Computed values

Au6SnGe (Pmm2); r²SCAN; density of states within about 0.2 eV of the Fermi level 0.256 states/eV per atom
aluminum titanium carbide Al3Ti3C4 (P3m1); GGA-PBE; density of states within about 0.2 eV of the Fermi level 0.524 states/eV per atom
Bi2CSe (Cm), on the lattice of Bi2CTe; GGA-PBEsol; density of states within about 0.2 eV of the Fermi level 0.160 states/eV per atom; mean Fermi velocity 3.640 10⁵ m/s
cesium gold thallium iodide Cs2AuTlI6 (P4/mmm), at 8 GPa; GGA-PBEsol (remark: doubtful); density of states within about 0.2 eV of the Fermi level 0.165 states/eV per atom
Fe4Co5Ni intermetallic (P4/mmm), [100] axis strained uniaxially by +3%; revTPSS; density of states within about 0.2 eV of the Fermi level 0.733 states/eV per atom; spin polarisation near the Fermi level -59.16 %; largest spin moment on one atom 2.803 μB
Ru2Ni2SiGe3 (Pm), at the lattice parameters of Co2Ni2SiGe3; GGA-PBEsol; density of states within about 0.2 eV of the Fermi level 0.294 states/eV per atom
CoFe intermetallic (R-3m); SCAN; density of states within about 0.2 eV of the Fermi level 0.717 states/eV per atom; mean Fermi velocity 3.764 10⁵ m/s; spin polarisation near the Fermi level -63.49 %; largest spin moment on one atom 2.718 μB; vs measured: CoFe (Pm-3m): ordered moment = 2.9 μB (for Fe)
tantalum niobium carbide Ta2NbC3 (P-6), at the lattice parameters of Ta2NbN3; revPBE; density of states within about 0.2 eV of the Fermi level 0.714 states/eV per atom
zirconium bromide ZrBr3 (P6_3/mcm), +0.8% (11-20) biaxial strain; r2SCAN+D3(BJ) (remark: doubtful); density of states within about 0.2 eV of the Fermi level 0.311 states/eV per atom
TiVCN (R3m); SCAN; density of states within about 0.2 eV of the Fermi level 0.419 states/eV per atom; mean Fermi velocity 4.295 10⁵ m/s
tantalum molybdenum nitride TaMoN2 (P3m1), [0001] axis strained uniaxially by +0.5%; GGA-PBEsol; density of states within about 0.2 eV of the Fermi level 0.320 states/eV per atom; energy relative to the unstrained cell 0.512 meV/atom; uniaxial stress, positive in tension 3.347 GPa
WReS2Te2 (P-6m2); GGA-PBEsol; density of states within about 0.2 eV of the Fermi level 0.423 states/eV per atom
hafnium molybdenum carbide Hf5MoC4 (P-3m1); GGA-PBE; density of states within about 0.2 eV of the Fermi level 0.382 states/eV per atom
AgAu3InBi intermetallic (P-6m2); r²SCAN; density of states within about 0.2 eV of the Fermi level 0.356 states/eV per atom
silver indium silicide Ag6InSi (P4/mmm), +1.5% (001) biaxial strain; GGA-PBEsol; density of states within about 0.2 eV of the Fermi level 0.302 states/eV per atom; energy relative to the unstrained cell 1.849 meV/atom; mean in-plane stress, positive in tension 1.210 GPa
Co2Ni2SiGe3 (Pm), +1.6% biaxial strain in the (001) plane; r²SCAN; density of states within about 0.2 eV of the Fermi level 0.334 states/eV per atom
lithium molybdenum iodide Li3MoI6 (Fm-3m), at 15 GPa; WC; density of states within about 0.2 eV of the Fermi level 0.523 states/eV per atom
InBi intermetallic (Fm-3m); RPBE; density of states within about 0.2 eV of the Fermi level 0.710 states/eV per atom; mean Fermi velocity 10.33 10⁵ m/s
OsFeSb3As (Pm), [010] axis strained uniaxially by -3%; GGA-PBEsol (remark: doubtful); density of states within about 0.2 eV of the Fermi level 0.206 states/eV per atom
W2NiCuAl4 intermetallic (P4/mmm); WC; density of states within about 0.2 eV of the Fermi level 0.809 states/eV per atom
TaHf5 intermetallic (P-62m); LDA (VWN); density of states within about 0.2 eV of the Fermi level 1.223 states/eV per atom
KVOTe (Pmm2); GGA-PBEsol; density of states within about 0.2 eV of the Fermi level 0.315 states/eV per atom; mean Fermi velocity 3.971 10⁵ m/s; spin polarisation near the Fermi level 60.61 %; largest spin moment on one atom 2.062 μB
InAlNSb (R3m), [1-100] axis strained uniaxially by -2.25%; GGA-PBEsol; density of states within about 0.2 eV of the Fermi level 0.245 states/eV per atom
Au2PdSn intermetallic (Fm-3m); DFT-LDA; density of states within about 0.2 eV of the Fermi level 0.454 states/eV per atom; mean Fermi velocity 7.687 10⁵ m/s
MnVSi2 (P21), -3.6% uniaxial strain along [010]; GGA-PBEsol; density of states within about 0.2 eV of the Fermi level 0.820 states/eV per atom; spin polarisation near the Fermi level 6.70 %; largest spin moment on one atom 0.708 μB; energy relative to the unstrained cell 16.80 meV/atom; uniaxial stress, positive in tension -12.22 GPa
AlBiFe2O6 (C2/m), on the lattice of ScBiFe2O6; GGA-PBEsol; density of states within about 0.2 eV of the Fermi level 0.508 states/eV per atom; spin polarisation near the Fermi level -33.23 %; largest spin moment on one atom 1.352 μB
rock-salt HgS (Fm-3m); r2SCAN+D3(BJ); density of states within about 0.2 eV of the Fermi level 0.429 states/eV per atom; mean Fermi velocity 5.322 10⁵ m/s; energy relative to the P63mc (form 1) structure 113.2 meV/atom
NbW4 intermetallic (R-3m); GGA-PBE; density of states within about 0.2 eV of the Fermi level 0.406 states/eV per atom
magnesium manganese nitride Mg4MnN4 (P-43m); r²SCAN; density of states within about 0.2 eV of the Fermi level 0.207 states/eV per atom; spin polarisation near the Fermi level 100 %
ScCd2AsO6 (P4/mmm); GGA-PBEsol (remark: doubtful); density of states within about 0.2 eV of the Fermi level 0.017 states/eV per atom
L10 NiCu (P4/mmm); PW91 (remark: doubtful); density of states within about 0.2 eV of the Fermi level 1.207 states/eV per atom
TaWS2Se2, 2D sheet, in-plane uniaxial ε = +1.6%, ⊥ shortest lattice translation; GGA-PBE; density of states within about 0.2 eV of the Fermi level 0.462 states/eV per atom; energy relative to the unstrained cell 2.706 meV/atom; uniaxial stress, positive in tension 1.756 N/m